Computed values

DFT (r2SCAN) run on LaY2Mg (space group P4/mmm) finished: mean net atomic charge of La from Bader analysis = 0.04 e, mean net atomic charge of Y from Bader analysis = 0.53 e, mean net atomic charge of Mg from Bader analysis = -1.00 e
DFT (r2SCAN) run on Ba3Pd3Zn2 (space group Cmcm) finished: average Bader volume per Ba atom = 28.5 Å³, average Bader volume per Pd atom = 29.4 Å³, average Bader volume per Zn atom = 19.0 Å³
DFT (r2SCAN) run on HfNbNiGe2 (space group C2/m) finished: resistivity × MFP, worst axis = 31.2 ×10⁻¹⁶ Ω m²
r2SCAN+rVV10 run on La4Se3S (space group Cmmm) finished: shortest La–S bond length = 2.93 Å, shortest La–Se bond length = 3.02 Å
hybrid DFT (HSE06) run on La2YMgTe5 (space group Cmc21) finished: computed VBM–CBM gap = 0.00 eV
DFT (r2SCAN) run on TiV2C2 (space group R-3m) finished: plasma energy = 3.30 eV, √⟨v_F²⟩ = 3.96 ×10⁵ m/s, bulk resistivity × electron mean free path = 19.9 ×10⁻¹⁶ Ω m², lowest plasma frequency ωp = 3.08 eV, plasma frequency along the direction where it is highest = 3.40 eV, electrical resistivity times electron mean free path (ρ·λ) for transport along the best axis = 19.3 ×10⁻¹⁶ Ω m²
DFT (r2SCAN) run on Ir4PdAl5 (space group P4/mmm) finished: plasma energy = 4.51 eV, √⟨v_F²⟩ = 9.17 ×10⁵ m/s, bulk resistivity × electron mean free path = 23.5 ×10⁻¹⁶ Ω m², lowest plasma frequency ωp = 4.19 eV, plasma frequency along the direction where it is highest = 5.09 eV, electrical resistivity times electron mean free path (ρ·λ) for transport along the best axis = 19.4 ×10⁻¹⁶ Ω m²
DFT (r2SCAN) run on La2RhIn (space group Cmcm) finished: absorptive part of the interband relative permittivity at 0.5 eV = 60, absorptive part of the interband relative permittivity at 0.75 eV = 42, absorptive part of the interband relative permittivity at 1 eV = 31, absorptive part of the interband relative permittivity at 1.25 eV = 22, absorptive part of the interband relative permittivity at 1.5 eV = 17, absorptive part of the interband relative permittivity at 2 eV = 16
DFT (r2SCAN) run on CrNi2Ir (space group P4/mmm) finished: volume-normalised absorption cross-section of a small spherical particle in water over 400–700 nm = 7.8 μm²/μm³, volume-normalised absorption cross-section of a small spherical particle in water over 700–1350 nm = 3.4 μm²/μm³
DFT (r2SCAN) run on ZnGaON (space group Pmc21) finished: stiffness matrix element C44 = 47.9 GPa, stiffness matrix element C55 = 60.3 GPa, stiffness matrix element C66 = 67.3 GPa
DFT (r2SCAN) run on CaPt4Si2 (space group P42/mnm) (remark: metallic, and in good metals electrons carry most of the heat) finished: κel at 300 K from the Wiedemann–Franz relation = 24 W/mK, B/G ratio = 3.24, vl = 4.52 km s⁻¹, shear wave velocity = 2.11 km s⁻¹, mean sound speed = 2.38 km s⁻¹, Debye temperature TD = 279 K, theoretical minimum κL = 0.75 W/mK
DFT (r2SCAN) run on Zr3Ni7P4 (space group C2/m) finished: Zr 4d PDOS at EF (states/eV/Zr atom) = 0.53, Ni 3d PDOS at EF (states/eV/Ni atom) = 0.51, P 3p PDOS at EF (states/eV/P atom) = 0.17